DFT results

bixbyite In2O3 (Ia-3), F on O's site next to N on O's site, charge +1, spin 1/2, about C1 symmetry, nucleus: In with 5 O at 2.13 to 2.26 Å and 1 N at 2.20 Å, 2.2 Å from the atom with the most spin by HSE06 (remark: the isotropic part lacks core polarization) -> principal ¹¹⁵In hyperfine value (smallest in size) -148 MHz, principal ¹¹⁵In hyperfine value (middle in size) -150 MHz, principal ¹¹⁵In hyperfine value (largest in size) -159 MHz
InGaZnO₄ (P2/m), selenium dopant on an oxygen site, Ga and Zn ordered in rows, charge +1, spin 1/2, on the O site with 2 Ga and 2 Zn at a mean 2.03 Å, about Cs symmetry, nucleus: In with 6 O at 2.13 to 2.25 Å, 4.65 Å from the atom with the most spin, mean of 2 alike by HSE06 (remark: this charge is never the stable one; the isotropic part lacks core polarization) -> principal ¹¹⁵In hyperfine value (smallest in size) -16.5 MHz, principal ¹¹⁵In hyperfine value (middle in size) -18.6 MHz, principal ¹¹⁵In hyperfine value (largest in size) -18.8 MHz